Calculated properties

We ran a collision-limit estimate on PBE0-D3(BJ) on the gas-phase reaction [InHMe2]2 → 2 InHMe2 (remark: not checked against measurements) and found that its log10 of an upper bound on the high-pressure rate constant in s⁻¹ at 200 °C is 8.3, its log10 of an upper bound on the high-pressure rate constant in s⁻¹ at 300 °C is 10.3 and its log10 of an upper bound on the high-pressure rate constant in s⁻¹ at 400 °C is 11.7.